Formula  Space group  System  Theory  Remark  Result
InGaZnO4 (IGZO)  P2/m  complex of lithium incorporated on the zinc sublattice and a zinc antisite on the gallium site, Ga and Zn ordered in rows, charge -1, spin 1/2, about C1 symmetry, nucleus: Zn with 4 O at 1.97 to 1.99 Å, 1.97 Å from the atom with the most spin  DD-PBE0 on HSE06 geometries  -  eQV_zz/h (⁶⁷Zn) -4.92 MHz; net spin within the atom's Voronoi cell 0.000 electrons
diffusion of the substitutional Ru–Rh-vacancy pair along the Σ3 (112)[1-10] STGB of CsCl-type RhAl  -  -  PBEsol  not checked against measurements  segregation energy relative to the same defect in bulk RhAl (negative = favourable) -0.03 eV
Ag (silver)  Fm-3m  under uniaxial tension along [111], all other stress components relaxed  PBEsol  not checked against measurements; in r2SCAN an instability sets in before the peak  engineering strain corresponding to the ideal tensile strength 22.5 %
reaction AlH(hfac)* → AlH* + hfac* on Al/Cu-terminated η2-CuAl(001) (axes b < c < a)  -  hfac: hexafluoroacetylacetonate  rev-vdW-DF2  this method puts whole depositions too far uphill  reaction energy for separately adsorbed reactants and products 0.78 eV
non-crystalline Ga2O3  -  Ga atom (bonded to 5 O; to 4 O without the defect; 3.83 Å from the defect) at interstitial H (charge -1; as a hydroxyl; nearest metals Ga at 2.4 Å, Ga at 2.5 Å, Ga at 2.7 Å, Ga at 2.7 Å and Ga at 2.8 Å)  HSE06 on r2SCAN geometries  such values missed their lab check; a learned potential made the glass; metals trap two of the electrons  ⁷¹Ga quadrupolar coupling constant C_Q -19.5 MHz
amorphous 1:4:1 indium-gallium-zinc oxide  -  Ga atom (bonded to 4 O; to 5 O without the defect; 2.47 Å from the defect) at an O vacancy holding one H (charge +1; as H on metal; the missing O was bonded to 1 In and 3 Ga; nearest metals Ga at 1.9 Å, Ga at 2.1 Å, Ga at 2.5 Å, In at 2.5 Å and Ga at 3.2 Å)  r2SCAN  not checked against measurements; a learned potential made the glass; without the cell's charged background, about 0.2 eV higher per unit of positive charge; with the core hole its sign may differ  Ga 1s XPS binding energy shift (initial-state approximation) referenced to the mean of all Ga sites in the defect-free film 0.19 eV; change in the atom's initial-state Ga 1s binding energy on introducing the defect 0.31 eV
gaseous Mo(CH3N(CH3)NH)(N(CH3)2)3  -  -  r2SCAN-D4//ωB97X-D3(BJ)  -  ΔE(singlet → triplet) 7.5 kJ/mol
single In atom on free-standing monolayer 1H-MoS2 doped with O at both S sites of one column  -  as adsorbed  r2SCAN+rVV10  -  Bader charge on the In atom 0.81 e; d_min(In–O) 2.28 Å
an O vacancy near the interface of SiO2 on the polar faces of 4H-SiC  -  5.2 Å into the amorphous SiO2 from interface 1, the Si face, (0001), of 4H-SiC against SiO2, total charge 0, reaction: Si-Si + NH3 → Si-NH2 + H-Si  HISS  one path at one site in one model; an end point may not be fully relaxed; not checked against measurements  TS energy referenced to the separated reactants, neutral site and gas-phase NH3 0.92 eV; E_FS relative to neutral site + NH3(g) -1.63 eV
2H-aluminum nitride  -  silicon incorporated on the nitrogen sublattice, charge state +1, 2 unpaired electrons, free-carrier scattering neglected, defect concentration 1 × 10²⁰ cm⁻³, directionally averaged  PBEsol (partly with r2SCAN force constants) + T-matrix and Boltzmann transport  the same calculation in r2SCAN missed its lab check on dopants that give free carriers; the defect's scattering is probably a little low; leaves out scattering by the defect's spin or reorientation; from a small supercell, whose images affect the defect strongly; sensitive to a small gap between the defect's levels  lattice thermal conductivity κ_L at 200 K 82.4 W m⁻¹ K⁻¹; lattice thermal conductivity κ_L at 400 K 61.3 W m⁻¹ K⁻¹; lattice thermal conductivity κ_L at 600 K 48.6 W m⁻¹ K⁻¹
α-cristobalite SiO2(101) with 4.9 single silanols per nm²  -  reaction O-V(NEtMe)3* → O-VH(NEtMe)2* + MeN=CHMe (β-hydride elimination; following O-H* + V(NEtMe)4 → O-V(NEtMe)3* + HNEtMe; the grafted V is bonded to one O of the surface), 1.63 nm² cell  r2SCAN+rVV10  -  ZPE contribution to the activation energy -0.13 eV; ΔZPE of reaction (to separated products) -0.22 eV
Mo2C (dimolybdenum carbide)  Pbcn  vacancy-mediated migration of scandium, on the Mo site, paired with a V_Mo, axes a < c < b  RPBE on r2SCAN geometries  not checked against measurements  solute–vacancy binding energy (positive = attractive) 0.15 eV
Ti(N(CH3)2)2(HCl)N adsorbed on N/Ti-terminated TiN(100)  -  -  optB88-vdW//rev-vdW-DF2  the same calculation in rev-vdW-DF2 missed its lab check; some starts fell apart, so it may be short-lived  ΔE_f (vs. Ti(s), CH4(g), NH3(g), HCl(g), H2(g)) -0.15 eV
Si(100)-(2×1):F with F–Si–Si–F dimers  -  O atom (in CH2O2; bonded to C, and to Si of the surface) of reacted HCOOH (inserted into a surface Si-Si bond), surface coverage 0.85 nm⁻²  r2SCAN ΔSCF on r2SCAN+rVV10 geometries  other products may be lower  E_B(O 1s) (adsorbate-free surface E_vac = 0, calibrated to one experimental line) 538.19 eV
sapphire (alumina)  -  complex of carbon incorporated on the aluminum sublattice and an aluminum vacancy defect, charge +2, spin 2, about C1 symmetry, nucleus: Al with 6 O at 1.83 to 2.01 Å, 1.86 Å from the atom with the most spin  PBEsol on HSE06 geometries  the ground state is unsure; the isotropic part lacks core polarization  a_iso(²⁷Al) -5.49 MHz; axial part b of the aluminum-27 hyperfine interaction (A∥ = A_iso + 2b) 0.22 MHz
zircon (ZrSiO4)  -  complex of phosphorus incorporated on the silicon sublattice and a zirconium vacancy defect, net charge -1 e  r2SCAN  such values missed their lab check  initial-state O 1s BE shift vs. pristine bulk (one atom at 1.4 Å from the defect center, lower-valued of 2 distinct environments there) -0.43 eV; O 1s BE shift vs. defect-free bulk in the initial-state approximation (single atom 1.4 Å from the defect centre, higher-valued of 2 environments at this distance) -0.09 eV; initial-state O 1s BE shift vs. pristine bulk (one atom at 2.5 Å from the defect center, lower-valued of 2 distinct environments there) -1.66 eV; O 1s BE shift vs. defect-free bulk in the initial-state approximation (single atom 2.5 Å from the defect centre, higher-valued of 2 environments at this distance) -1.37 eV; initial-state chemical shift of the O 1s binding energy with respect to the defect-free host, averaged over 2 atoms located 2.8 Å from the center of the defect 0.34 eV; initial-state O 1s BE shift vs. pristine bulk (one atom at 2.9 Å from the defect center, lower-valued of 2 distinct environments there) -1.51 eV
Ni3Al (trinickel aluminide)  Pm-3m  diffusion of interstitial bromine, the diffusing bromine pushes a host nickel atom off its site and takes its place along the way  r2SCAN+rVV10 on rescaled r2SCAN geometries  not checked against measurements; run without spin, though r2SCAN would give the crystal moments; the small cell strains the interstitial, raising its energy; the small cell strains the saddle, raising its energy  migration barrier for 3D diffusion without ZPE correction 0.79 eV; 3D diffusion barrier with r2SCAN zero-point correction 0.77 eV
a single Ge adatom on Os(0001)  -  -  RPBE  not checked against measurements  E_ad, free-atom reference (negative for exothermic adsorption) -4.446 eV
Ni2Al3  P-3m1  vacancy-mediated migration of copper, on the Al sublattice, in a pair with one Al vacancy  r2SCAN  not checked against measurements; activation energies built on it missed their lab check  E_m in the (001) plane 1.17 eV; upper bound on the 3D migration barrier 1.34 eV; energy of the highest solute–vacancy exchange transition state above the lowest-energy solute–vacancy pair 1.17 eV
wet-etch cleavage of the Si-C bond of SiF3-CH2NH2 by HF2⁻ in water (cluster stand-in for an as-deposited or plasma-exposed low-k film)  -  3 additional explicit water molecules, 1 M etchant, associative mechanism  ωB97M-V/SMD//B3LYP-D4  this method missed its lab check  gas-phase electronic term ΔE‡_gas of the Gibbs energy of activation at 25 °C 97.7 kJ/mol; solvation contribution to the Gibbs free energy of activation (implicit solvent, 25 °C) 40.6 kJ/mol; zero-point energy contribution to the Gibbs free energy of activation at 25 °C -15.0 kJ/mol; thermal enthalpy contribution to the Gibbs free energy of activation at 25 °C -0.7 kJ/mol; entropic contribution (−TΔS‡) to the Gibbs free energy of activation at 25 °C -0.1 kJ/mol
substitution step from [As(C2H3O2)(OH)2] + C2H4O2 to [As(C2H3O2)2(OH)] + H2O in water  -  ligand, in any protonation state: acetate  DLPNO-CCSD(T)/CBS//B3LYP-D4 plus ωB97M-V/SMD solvation with no outer waters  not checked against measurements, and ωB97M-V/SMD's mean absolute error on binding constants is 9.3 log units  log_10 K (25 °C) -3.2
reaction of Ga(C2H5)3 with CH3CH2OH to form Ga(CH3CH2O)(C2H5)2 and C2H6 in the gas phase  -  -  r2SCAN-D4//ωB97X-D3(BJ)  the same calculation in ωB97M-V missed its lab check on activation energies  Δ‡H at 298 K (singlet PES, referenced to separated reactants) 8.6 kJ/mol
extra Ag atom in ordinary-density amorphous SiO2 built by bond switching  -  defect charge +1, E_F at mid-gap, mean over cells (lowest-energy site in each)  PBEsol on r2SCAN geometries  not checked against measurements; the glass is a bond-switching model  heat of solution relative to bulk Ag 2.00 eV; solution energy relative to a free Ag atom -1.09 eV
a Ga vacancy near the interface of pseudomorphic Al0.5Ga0.5N on GaN(0001)  -  1.6 Å into the GaN from interface 2, the N face, (000-1), of GaN against Al0.5Ga0.5N, at a site bonded to 4 N  HSE06  one site in one model; a metastable level; a broken-symmetry spin state; this method missed its lab check  energy of the +1/0 transition level relative to the valence-band edge of GaN 0.69 eV; trap depth below the GaN conduction band edge, +1/0 transition 2.52 eV; energy of the +1/0 transition level relative to the valence-band edge of Al0.5Ga0.5N 1.00 eV; trap depth below the Al0.5Ga0.5N conduction band edge, +1/0 transition 3.14 eV